First-principles data

BEEF-vdW gives the point defect v_Ge^{0} in orthorhombic Ti3Pt3GeSi2 (space group #44) (supercell size: 36 atoms) (remark: doubtful: the moment doesn't fit the electron count, so bands are partly filled on this k-mesh) a net μ_spin per cell of 0.889 Bohr magnetons and a largest atomic spin magnetic moment of 0.161 Bohr magnetons.
HSE06@PBE predicts that the (1 0 0) face of orthorhombic Cd3SSeTe (space group #44) (6.5 Å slab) has a calculated direct gap E_g,dir of 1.954 eV.
r2SCAN meta-GGA predicts that the (1 1 0) face of tetragonal Fe2CoNi4 (space group #139) (5.2 Å slab) has an E_surf of 2.5 J m-2.
DFT (PBEsol) predicts that Cu substituting for Cd (site 3 of 6) in Cd6ZnSTe6 (space group P1) (1 in 12) has a substitution energy of 1.1 eV.
DFT-LDA predicts that orthorhombic Zn2SnO4 (space group #65) has an E_form of -1.8 eV/atom.
r2SCAN meta-GGA predicts that the (11-20) face of rhombohedral Ru5Co2 (space group #166) (6.6 Å slab) has a magnetic moment per atom of 0.5 μB/atom.
r2SCAN meta-GGA predicts that tetragonal Ti3TaRu2 (space group #123) has a lattice constant a of 3.073 Å, a lattice constant c of 9.793 Å, a theoretical density of 9.456 g/cm^3, an average nearest-neighbor distance of 2.683 Å and a shortest interatomic contact of 2.646 Å.
DD-r²SCANH gives trigonal Ba3HfTiMnO9 (space group #156) a magnetic moment per atom of 0.2 μB/atom.
rev-vdW-DF2 gives a nanosheet of 2H-VS2 (3 monolayers) a workfunction of 6.2 eV.
TM predicts that As substituting for Co in PtCoO2 (space group R-3m) (1 in 7) has a near-Fermi-level density of states (DOS, window half-width ≈ 0.4 eV) of 0.465 states/eV per atom.
HSE06 hybrid DFT predicts that the (001) surface of HfTiSi2O8 (space group Immm) (9.6 Å film) has a valence band maximum below the vacuum level of 8.0 eV.
DFT (PBEsol) predicts that the point defect In_Ir^{0} in tetragonal BaIrPdIn2 (space group #129) (supercell size: 30 atoms, reference: pure elements) has an E_form of -0.2 eV.
v2-sregTM predicts that the (0 1 0) face of orthorhombic Sr2CaAu (space group #62) (15.5 Å slab) has a workfunction of 2.6 eV.
PET-MAD-S 1.6 (machine-learned potential) gives cubic Rb2TaCl6 (space group #225) a lowest zone-center optical phonon frequency (negative if imaginary) of 33.48 cm-1.
HISS predicts that the (10-11) face of hexagonal CaMg3 (space group #194) (3.9 Å slab) has a workfunction of 3.1 eV.
r2SCAN meta-GGA predicts that tetragonal SrGaN (space group #129) has a lattice constant a of 3.809 Å, a lattice constant c of 7.756 Å, a theoretical density of 5.057 g/cm^3, an average nearest-neighbor distance of 2.105 Å and a shortest interatomic contact of 1.846 Å.